* Li2SiTeO6 (C2): PBEsol, harmonic lowest optical phonon at Γ (negative if imaginary) by PBEsol 39 cm⁻¹, highest phonon at Γ without the LO shift by PBEsol 791 cm⁻¹, lowest phonon among the waves that double the cell (negative if imaginary) by PBEsol 21 cm⁻¹, most imaginary phonon (negative, or 0 if there is none) by PBEsol 0 cm⁻¹, top of the phonon spectrum by PBEsol 803 cm⁻¹, mean phonon frequency by PBEsol 448 cm⁻¹
* BeSiO2F2 (P-421m): rev-vdW-DF2 energy of formation -2.97 eV per atom
* Pb2MnI6 (R-3m, #166): r²SCAN+rVV10 largest atomic moment 4.62 μB, magnetisation 0.17 T, lead of parallel spins over the best other order 0.0 meV per magnetic atom
* Cd3Te2Cl2 (I213, #199): r²SCAN+rVV10 volume 28.4 Å³ per atom
* 9R-BaMnO3 (R-3m): r²SCAN+U computed band gap 2.37 eV
* CuHgO2 (I41/a, #88): DFT-r2SCAN density 9.53 g/cm³, energy above competing phases 40 meV/atom, cohesive energy 3.05 eV/atom
* M'-LuTaO4: DFT-HSE06 computed band gap 5.78 eV
* YCoAl (Cmcm), no spin: DFT-r2SCAN computed band gap 0.00 eV
* Ti2Fe2Co2InSn (R-3m): DFT-r2SCAN energy of formation -0.18 eV per atom
* Rb2Pd (Fm-3m, #225): DFT-PBE density 3.31 g/cm³, energy above competing phases 100 meV/atom, cohesive energy 1.65 eV/atom
* KFeO(SeO3) (P1): DFT-PBE volume 16.0 Å³ per atom
* KPtAu (Imma, #74): DFT-r2SCAN volume 20.8 Å³ per atom
* K4Li2HgS4 (C2/m, #12): r²SCAN+rVV10 density 2.88 g/cm³, cohesive energy 3.04 eV/atom
* Rb4Mg2FeCl11 (Amm2): r²SCAN+U+rVV10 volume 27.4 Å³ per atom
* LiMn2Cl6 (C2/c, #15): r²SCAN+U energy of formation -1.52 eV per atom
* Ag3F8 (P-1, #2): DFT-r2SCAN density 4.75 g/cm³, energy above competing phases 11 meV/atom, cohesive energy 2.63 eV/atom